Calculated properties

formula & space group & case & experiment & functional & remark & result \\
\hline
Mg₄InGaAs₂N₈ & Pm & - & - & mBEEF & - & calculated band gap 2.39 eV \\
NaGaS₂ & I4̄2d & in the AgGaS₂ lattice & - & hybrid DFT (HSE06) & - & calculated band gap 4.35 eV \\
dolomite-type SrMgC₂O₆ & - & - & - & hybrid DFT (HSE06) & - & cell volume per atom 11.6 Å^3/atom \\
CsK2I3 & P-3m1 & - & - & PET-OMat-S (machine-learned potential) & - & lowest zone-center optical phonon frequency (negative if imaginary) 32.99 cm⁻¹ \\
zinc-blende GaN & F-43m & -3% biaxial strain in the (110) plane, other dimensions held & unstrained GaN (cubic, F-43m): band gap 3.3 eV & RS-DDH & - & calculated smallest valence-to-conduction band gap at the same k-point 3.474 eV \\
Pb₂SiGe₂C & P3m1 & - & - & DFT (r2SCAN) & - & formation energy per atom 0.62 eV/atom \\
F & R-3m & at 1 GPa & - & SevenNet-l3i5+D3(BJ) (machine-learned potential) & - & cell volume per atom 13.5 Å^3/atom \\
ScSnN & P6̄m2 & - & - & DFT (PBEsol) & - & cell volume per atom 16.9 Å^3/atom \\
ZrNiAgAl & P3̄m1 & - & - & DFT (PBEsol) & - & bulk modulus 140 GPa \\
LaLuIr₄B₄N₂ & Cmmm & - & - & r2SCAN+rVV10 & doubtful: it includes the strain energy of another functional's geometry & alloy formation enthalpy from the I4/mmm parent compounds LaIr₂B₂N and LuIr₂B₂N 6.937 meV per atom \\
Zr₂Co₂Ni & Immm & - & - & AM05 & - & DOS within ~0.2 eV of E_F 1.173 states/eV per atom \\
KLiBe2Sb2 & P-3m1 & - & - & DFT (PBEsol) & - & electron band mass 0.40 m0 \\
ordered Hf₀.₅Zr₀.₅C & Pmmn & - & - & TM & doubtful: it includes the strain energy of another functional's geometry & formation energy per atom -1.03 eV/atom \\
HfVGa & P4/nmm & - & - & DFT (PBEsol) & - & unit-cell parameter a 3.677 Å; lattice parameter c 7.255 Å; ρ 10.13 g cm⁻³; mean nearest-neighbour (NN) spacing 2.635 Å \\
CsSrBiBr6 & P312 & - & - & HISS & - & calculated band gap 4.80 eV \\
MgSe₂ & Pnnm & - & - & PET-OMAD-S (machine-learned potential) & without LO-TO splitting & highest phonon wavenumber at q = 0 (without LO–TO splitting) 272 cm⁻¹ \\